DFT results

Ca2IrAuIn4 in Pm | GGA-PBEsol | density of states within about 0.4 eV of the Fermi level: 0.445 states/eV per atom